Calculated properties

Within RPBE ΔSCF on r²SCAN+rVV10 geometries, a surface Rh atom (bonded to 9 Rh, and to Cl of the adsorbate; level with the adsorbate-free surface's top heavy atom; one of 6 alike) beside intact adsorbed MoOCl4 on clean Rh(111) surface (coverage 1.01 per nm²) (remark: its lab check passed, but had no case like this; at best metastable, as a reacted form is lower) is found to have a Rh 3d5/2 binding energy (referenced to the Fermi level, calibrated to one measured line) of 306.86 eV and a rhodium 3d5/2 core-electron binding energy shift (ΔCEBE) from the same level in the substrate of -0.36 eV.